## stepped silicon (001)-(2×1) surface, rebonded SB edge structure, all other surface sites capped by H, reaction Si2H6(g) → SiH3* + SiH3* (dissociative adsorption) at the two atoms of the upper terrace's last dimer (bare Si and bare Si), 4.73 nm² cell
transition-state theory on RPBE//r2SCAN+rVV10 results
remark: r2SCAN+rVV10 missed its lab check on barriers
log10 of the number of barrier crossings per second per free site from the gas at 1 Torr, 400 °C: -3.6
log10 of the number of barrier crossings per second per free site from the gas at 1 Torr, 600 °C: -2.4
log10 of the number of barrier crossings per second per free site from the gas at 1 Torr, 800 °C: -1.6
log10 of the number of barrier crossings per second per free site from the gas at 1 Torr, 1000 °C: -1.0

## the gas-phase dissociative ionization e⁻ + 4-NCC6H4NH2 → C6H6N⁺ (SMILES Nc1cc[c]cc1) + CN + 2 e⁻, parent molecule: 4-aminobenzonitrile
ωB97M-V//ωB97X-D3(BJ) results
thermodynamic threshold energy at 0 K: 13.74 eV